Calculated properties

transition-state theory on optB88-vdW//r2SCAN+rVV10 predicts that TiI4 adsorbed on amorphous SiO$_{2}$ with 4.1×10¹⁴ OH/cm² (supercell area 1.45 nm², p$_{gas}$ = 10 Pa) (remark: not checked against measurements; one patch of a glass that a learned potential made; the slab has a lower form) has a log10 θ$_{eq}$ of the intact molecule at 250 °C, neglecting reactions of -7.1. transition-state theory on r2SCAN+rVV10 gives Mo(C6H6)2 adsorbed on a full inhibitor layer of acetylacetone (enol) (bound by Hacac + OH* → C5H7O2* + H2O; 3.6 per nm²) on amorphous Al2O3 with 7.2 OH per nm² (1.11 nm² cell, gas at 10 Pa) (remark: not checked against measurements; a structure isn't fully relaxed; one patch of a glass that a learned potential made; the slab has a lower form; with estimated vibrations) a log10 θ$_{eq}$ of the intact molecule at 250 °C, neglecting reactions of -6.8. transition-state theory on rev-vdW-DF2//r2SCAN+rVV10 gives RuO4 adsorbed on a full inhibitor layer of butanal (bound by butanal → C4H7O* + ½ H2; 3.8 per nm²) on bare Ru(0001) (1.57 nm² cell, gas at 10 Pa) (remark: not checked against measurements; it binds more strongly between the inhibitors; the adsorbed precursor is ionized, so this holds only at about one per cell; with estimated vibrations) a log10 θ$_{eq}$ of the intact molecule at 250 °C, neglecting reactions of -3.4. transition-state theory on r2SCAN+rVV10 gives tetrakis(dimethylamido)hafnium adsorbed on a full inhibitor layer of trichloro(propyl)silane (bound by Si(nPr)Cl3 + H* → SiC3H7Cl2* + HCl; 2.6 per nm²), less one molecule per cell, on a-Si$_{3}$N$_{4}$ surface bearing 4.3 NH$_{2}$ groups and 4.3 NH groups per nm² (supercell area 1.16 nm², p$_{gas}$ = 10 Pa) (remark: not checked against measurements; a better pose may have been missed; one patch of a glass that a learned potential made; the slab has a lower form; with estimated vibrations) a log10 θ$_{eq}$ of the intact molecule at 250 °C, neglecting reactions of -10.0. transition-state theory on r2SCAN+rVV10 gives bis(ethylcyclopentadienyl)ruthenium adsorbed on a full inhibitor layer of CF3COOH (bound by CF3COOH → C2O2F3* + ½ H2; 5.6 per nm²), less one molecule per cell, on clean (100)-oriented TiN surface (supercell area 1.78 nm², p$_{gas}$ = 10 Pa) (remark: not checked against measurements; with estimated vibrations) a log10 θ$_{eq}$ of the intact molecule at 250 °C, neglecting reactions of -8.6. transition-state theory on optB88-vdW//r2SCAN+rVV10 gives triethylaluminium adsorbed on clean (111) surface of copper (supercell area 0.88 nm², p$_{gas}$ = 10 Pa) (remark: not checked against measurements; crowded by its periodic images) a log10 θ$_{eq}$ of the intact molecule at 250 °C, neglecting reactions of -3.9. transition-state theory on optB88-vdW//r2SCAN+rVV10 predicts that H2 adsorbed on amorphous TiO$_{2}$ with 4.1 OH/nm², functionalized by O-H* + MoO$_{2}$Cl$_{2}$ → O-MoO$_{2}$Cl* + HCl (supercell area 1.46 nm², p$_{gas}$ = 10 Pa) (remark: not checked against measurements; one patch of a glass that a learned potential made; the precursor's own reaction is doubtful) has a log10 θ$_{eq}$ of the intact molecule at 250 °C, neglecting reactions of -7.0. transition-state theory on optB88-vdW//r2SCAN+rVV10 gives tetrakis(tert-butoxo)hafnium adsorbed on a full inhibitor layer of acetic acid (bound by AcOH → C2H3O2* + ½ H2; 7.4 per nm²), less one molecule per cell, on bare W(110) (1.48 nm² cell, gas at 10 Pa) (remark: not checked against measurements; with estimated vibrations) a log10 θ$_{eq}$ of the intact molecule at 250 °C, neglecting reactions of -9.3. transition-state theory on optB88-vdW//r2SCAN+rVV10 gives H2 adsorbed on a full inhibitor layer of acetylacetone (enol) (bound by Hacac + OH* → C5H7O2* + H2O; 3.3 per nm²) on amorphous HfO$_{2}$ with 6.7×10¹⁴ OH/cm² (supercell area 1.19 nm², p$_{gas}$ = 10 Pa) (remark: r2SCAN+rVV10 missed its lab check on layers' densities and losses; one patch of a glass that a learned potential made) a log10 θ$_{eq}$ of the intact molecule at 250 °C, neglecting reactions of -7.9.